amorphous-phase InGaZnO4, Ga atom (bonded to 4 O; 2.50 Å from the defect) at interstitial H (charge -1; as a hydroxyl; nearest metals Ga at 2.5 Å, In at 2.7 Å, In at 2.9 Å, In at 2.9 Å and Zn at 3.0 Å)
functional: r2SCAN meta-GGA
remark: such values missed their lab check; a learned potential made the glass; it may ionize in a larger cell; metals trap two of the electrons, and in HSE06 such forms are almost never as stable as charge +1; includes a lasting rearrangement of the glass
nuclear quadrupole coupling constant C_Q of ⁷¹Ga: -23.1 MHz
quadrupole asymmetry parameter η: 0.89